First-principles data

Q: What does DFT (r2SCAN) give for Sr$_{3}$ScRu$_{2}$O$_{9}$ (P$\bar{3}$m1, No. 164)?
A: The number of electrons in occupied 3d states per Sc atom is 1.3, the barycentre of the filled part of the Sc 3d band referenced to the Fermi energy is -4.31 eV, the number of electrons in occupied 4d states per Ru atom is 5.7, the barycentre of the filled part of the Ru 4d band referenced to the Fermi energy is -4.56 eV, the number of electrons in occupied 2p states per O atom is 5.0 and the barycentre of the filled part of the O 2p band referenced to the Fermi energy is -3.86 eV.

Q: What does hybrid DFT (HSE06) give for Sr$_{2}$CoAsN (P4/mmm, No. 123)?
A: The calculated band gap is 0.0 eV.

Q: What does r2SCAN+U+rVV10 give for CdFe$_{2}$I$_{6}$Cl$_{2}$ (P$\bar{3}$, No. 147)?
A: The ab-plane hole mass is 2.1 m_0 and the effective hole mass along the crystallographic c axis is 18 m_0.

Task: estimate the DFT (r2SCAN) result for Ta$_{2}$Al$_{5}$Ge$_{5}$ (Cmcm, No. 63).
Answer: number of electrons in occupied 4p states per Ge atom 2.9 and barycentre of the filled part of the Ge 4p band referenced to the Fermi energy -3.56 eV

Task: estimate the DFT (r2SCAN) result for Ni$_{8}$GaSi$_{2}$ (C2/m, No. 12).
Answer: interband ε$_{2}$ at 3 eV 8.4 and interband ε$_{2}$ at 5 eV 7.8

Q: What does DFT (r2SCAN) give for CuTa$_{4}$Se$_{8}$ (P6$_{3}$/mmc, No. 194)?
A: The ρλ product along the least favorable axis is 181 ×10⁻¹⁶ Ω m².

Q: What does r2SCAN+U+rVV10 give for FeAmI$_{6}$ (C2/m, No. 12)?
A: The barycentre of the filled part of the I 5p band referenced to the Fermi energy is -1.77 eV.

Q: What does DFT (r2SCAN) give for Ta2NbO6 (P42/mnm)?
A: The elastic stiffness constant C$_{11}$ is 339 GPa, the elastic stiffness constant C$_{12}$ is 250 GPa, the elastic stiffness constant C$_{13}$ is 156 GPa, the elastic stiffness constant C$_{33}$ is 421 GPa, the elastic stiffness constant C$_{44}$ is 101 GPa and the elastic stiffness constant C$_{66}$ is 268 GPa.

Q: What does r2SCAN+rVV10 give for ordered In$_{0.5}$Al$_{0.5}$Se (I4/mcm, No. 140)?
A: The bare intraband plasma frequency ħω_p is 1.55 eV, the minimum Drude plasma frequency over polarization directions is 1.02 eV, the lowest plasmon energy ħω_pl is 15.65 eV, the solar absorptance of an opaque sample is 70 %, the VLT (10 nm film) is 66 % and the hyperbolic window width is 0.00 eV.

Q: What does DFT (r2SCAN) give for AgGaGeS$_{4}$ (silver gallium germanium sulfide) (I$\bar{4}$, No. 82)?
A: The V$_{zz}$(Ag) is 4.78 ×10²¹ V/m², the silver electric field gradient (EFG) asymmetry parameter is 0.00, the V$_{zz}$(Ga) is -0.057 ×10²¹ V/m², the gallium electric field gradient (EFG) asymmetry parameter is 0.00, the size of the Ga NMR quadrupolar coupling C$_{Q}$ is 0.237 MHz and the highest nuclear quadrupole resonance frequency of gallium is 0.118 MHz.

Task: estimate the r2SCAN+U result for BaLaCuRuO$_{6}$ (I$\bar{4}$, No. 82).
Answer: E$_{hull}$ 31 meV atom⁻¹ and density 7.02 g/cm3

Q: What does r2SCAN+U give for ZnFeSiO4·H2O (Cc)?
A: The m$_{e}$* at 10° from [10$\bar{1}$] is 0.42 m_0 and the electron effective mass perpendicular to that direction is 0.44 m_0.

Task: estimate the hybrid DFT (HSE06) result for C6H6N2O (P21/c).
Answer: calculated band gap 4.6 eV

Task: estimate the DFT (r2SCAN) result for Nb$_{3}$WMo$_{4}$ (P4/mmm, No. 123).
Answer: elastic stiffness constant C$_{11}$ 432 GPa, elastic stiffness constant C$_{12}$ 149 GPa, elastic stiffness constant C$_{13}$ 147 GPa, elastic stiffness constant C$_{33}$ 425 GPa, elastic stiffness constant C$_{44}$ 70.4 GPa and elastic stiffness constant C$_{66}$ 76.9 GPa

Task: estimate the DFT (r2SCAN) result for CsPa(AsO4)2 (P-3m1).
Answer: V$_{zz}$(As) -13.0 ×10²¹ V/m², arsenic electric field gradient (EFG) asymmetry parameter 0.00, size of the As NMR quadrupolar coupling C$_{Q}$ 97.7 MHz and highest nuclear quadrupole resonance frequency of arsenic 48.8 MHz

Q: What does DFT (r2SCAN) give for the 121Sb Mössbauer spectrum of BaFe4Sb12 (Im-3)?
A: The δ(Sb) relative to InSb is -0.63 mm/s, the quadrupole coupling eQV_zz at the Sb site is 7.62 mm/s, the V$_{zz}$(Sb) is -17.4 ×10²¹ V/m² and the antimony electric field gradient (EFG) asymmetry parameter is 0.39.

Task: estimate the DFT (r2SCAN) result for BiCdF6 (P-31c).
Answer: V$_{zz}$(F) 13.9 ×10²¹ V/m² and fluorine electric field gradient (EFG) asymmetry parameter 0.19

Q: What does r2SCAN+U+rVV10 shifted to the HSE06 gap give for Rb$_{3}$NaCr$_{2}$Cl$_{9}$ (P$\bar{3}$m1, No. 164)?
A: The n$_{⊥c}$ (λ = 589 nm) is 1.55 and the refractive index for 589 nm light polarised parallel to the c-axis is 1.39.

Task: estimate the hybrid DFT (HSE06) result for Ni$_{2}$FePaO$_{6}$ (R3, No. 146).
Answer: calculated band gap 3.4 eV

Q: What does DFT (r2SCAN) give for ordered CrAs$_{0.5}$P$_{0.5}$ (Pmmn, No. 59)?
A: The ρλ product along the least favorable axis is 46.6 ×10⁻¹⁶ Ω m².

Q: What does r2SCAN+U give for MnCr$_{2}$NbO$_{8}$ (Cmmm, No. 65)?
A: The valence-band separation E$_{v1}$ − E$_{v2}$ within the VBM spin channel is 0.20 eV.

Q: What does r2SCAN+U+rVV10 give for Ba$_{2}$MnCl$_{6}$ (P2$_{1}$/c, No. 14)?
A: The average atomic basin volume of barium from Bader analysis is 25.8 Å³, the average atomic basin volume of manganese from Bader analysis is 11.1 Å³ and the average atomic basin volume of chlorine from Bader analysis is 30.9 Å³.

Task: estimate the DFT (r2SCAN) result for CaDyCuSe$_{3}$ (Cmcm, No. 63) (remark: 4f levels left out).
Answer: E$_{hull}$ 0.0 meV atom⁻¹ and density 6.00 g/cm3

Task: estimate the r2SCAN+rVV10 result for ordered K$_{0.75}$Na$_{0.25}$Se (Immm, No. 71).
Answer: average atomic basin volume of potassium from Bader analysis 22.9 Å³, average atomic basin volume of sodium from Bader analysis 11.0 Å³ and average atomic basin volume of selenium from Bader analysis 42.6 Å³